Simulation summary

SevenNet-0+D3(BJ) (machine-learned potential) gives ordered Ge0.25Si0.75O2 [P321, no. 150] (P321 order with 50% unlike pairs) an energy relative to the P3 order of 0.105 meV/atom.